{"formula": "amorphous SiO2 with a surface OH density of 4.1 nm⁻²", "case": "band of the antisymmetric C-H stretch of CH3 bonded to C (5 modes per cell) at the reacting site before the step O-H* + O-Hf(NEtMe)3* → (O)2Hf(NEtMe)2* + HNEtMe (earlier: Hf(NEtMe)4 binds at O-H and loses NEtMe as HNEtMe), in-plane cell area of 1.5 nm²", "xc": "rev-vdW-DF2", "remark": "one small patch, and a learned potential made the glass", "average interatomic distance in the bonds that stretch [Å]": 1.102}
{"formula": "Si(001)-(2×1):H surface (termination intact outside the sites involved)", "case": "band of the symmetric Ge-H stretch of GeH3 bonded to Ge (2 modes per cell) at the reacting site after the step Ge2H6(g) → GeH3* + GeH3* (at the two atoms of one dimer (bare Ge and bare Ge)), in-plane cell area of 2.4 nm²", "xc": "rev-vdW-DF2", "remark": "the product may have lower forms", "average interatomic distance in the bonds that stretch [Å]": 1.542}
{"formula": "(-111) facet of monoclinic HfO2 hydroxylated to 2.3 terminal and 2.3 bridging OH sites per nm²", "case": "band of the O-H stretch of OH bonded to Hf (2 modes per cell) at the reacting site before the step Mo(CO)6 → Mo(CO)5* + CO, in-plane cell area of 1.3 nm²", "xc": "rev-vdW-DF2", "average interatomic distance in the bonds that stretch [Å]": 0.972}
{"formula": "AlN(0001) with three NH2 and one NH3 per four surface Al atoms (one adsorbate on each)", "case": "band of the N-H stretch of hydrogen-bonded NH3 bonded to Al (the lower in wavenumber of 2 such; 3 modes per cell), in-plane cell area of 1.0 nm²", "xc": "r2SCAN+rVV10", "remark": "the slab has an unscreened polarization field", "average interatomic distance in the bonds that stretch [Å]": 1.045, "Cartesian harmonic force constant k coupling the two atoms along their bond [eV/Å²]": 30.1, "H-bond contact distance between H and N [Å]": 1.89}
{"formula": "bare ruthenium (0001) substrate", "case": "band of the C-C stretch of CH3 bonded to C (mixed with the skeletal bend at Ru bonded to C and 9 Ru; one mode per cell) at the reacting site before the step Et* + H* → C2H6 (earlier: C2H6 dissociates at a bond to H), in-plane cell area of 1.0 nm²", "xc": "DFT (PBEsol)", "average interatomic distance in the bonds that stretch [Å]": 1.533}
{"formula": "β-Si3N4(0001) with 6.0 NH2/nm² and 6.0 NH/nm²", "case": "band of the Si-N stretch of NH2 bonded to Si (mixed with the motion of the slab's own bonds; 3 modes per cell) at the reacting site after the step N-H* + MoF6 → N-MoF5* + HF, in-plane cell area of 1.5 nm²", "xc": "r2SCAN+rVV10", "remark": "the product may have lower forms", "average interatomic distance in the bonds that stretch [Å]": 1.714, "Cartesian harmonic force constant k coupling the two atoms along their bond [eV/Å²]": 21.8, "band composition (share of the assigned motion) [%]": 63}
{"formula": "(0001)-oriented SiC (4H polytype) with one OH bonded to each uppermost silicon atom", "case": "band of the antisymmetric Si-O stretch of O bonded to two Si (one mode per cell) at the reacting site after the step O-H* + SiMe3(NMe2) → O-SiMe3* + HNMe2, in-plane cell area of 1.0 nm²", "xc": "rev-vdW-DF2", "remark": "an idealized termination; the product may have lower forms", "average interatomic distance in the bonds that stretch [Å]": 1.666}
{"formula": "hydroxylated α-Al2O3(0001) (15.3 bridging OH/nm²)", "case": "band of the C-C stretch of CH bonded to two C and Hf (mixed with the bend of CH bonded to two C and Hf; the 4th highest in wavenumber of 4 such; one mode per cell) at the reacting site after the step O-H* + Hf(MeCp)2Me(OMe) → O-Hf(MeCp)2(OMe)* + CH4, in-plane cell area of 1.4 nm²", "xc": "rev-vdW-DF2", "remark": "the product may have lower forms", "average interatomic distance in the bonds that stretch [Å]": 1.419}
{"formula": "clean Si0.5Ge0.5(001)-2×1", "case": "band of the antisymmetric Si-Cl stretch of Cl bonded to Si (one mode per cell) at the reacting site after the step SiH2Cl2(g) → SiHCl2* + H* (at the two atoms of one dimer (bare Si and bare Si)), in-plane cell area of 2.5 nm²", "xc": "r2SCAN+rVV10", "remark": "the product may have lower forms", "average interatomic distance in the bonds that stretch [Å]": 2.054, "Cartesian harmonic force constant k coupling the two atoms along their bond [eV/Å²]": 14.5}
{"formula": "GaN(0001) with three NH2 and one NH3 per four surface Ga atoms (one adsorbate on each)", "case": "band of the N-H stretch of hydrogen-bonded NH2 bonded to Ga (3 modes per cell), in-plane cell area of 1.0 nm²", "xc": "r2SCAN+rVV10", "remark": "the slab has an unscreened polarization field", "average interatomic distance in the bonds that stretch [Å]": 1.025, "Cartesian harmonic force constant k coupling the two atoms along their bond [eV/Å²]": 36.9, "band composition (share of the assigned motion) [%]": 75, "H-bond contact distance between H and N [Å]": 2.08}
{"formula": "dimerized Ge(100) slab (2×1 reconstruction, one terminal H per dimer atom)", "case": "band of the C-H stretch of CH3 bonded to N (the lower in wavenumber of 2 such; 2 modes per cell) at the reacting site after the step Ge-H* + SiMe3(NMe2) → Ge-NMe2* + SiHMe3, in-plane cell area of 1.3 nm²", "xc": "DFT (PBEsol)", "remark": "the product may have lower forms", "average interatomic distance in the bonds that stretch [Å]": 1.114}
{"formula": "bare cobalt (0001) substrate", "case": "band of the antisymmetric C-H stretch of CH2 bonded to C and S (mixed with the antisymmetric C-H stretch of CH3 bonded to C; one mode per cell) at the reacting site after the step EtSH → SEt* + H* (EtSH dissociates at a bond to H), in-plane cell area of 0.8 nm²", "xc": "rev-vdW-DF2", "remark": "the product may have lower forms", "average interatomic distance in the bonds that stretch [Å]": 1.101}